Simulation summary

| compound | space group | functional | atomic volume [Å³/atom] |
|---|---|---|---|
| Ti2VRh9 | P4/mmm | r²SCAN | 13.8 |
| LaRuAsF | P4/nmm, no. 129 | r²SCAN | 17.9 |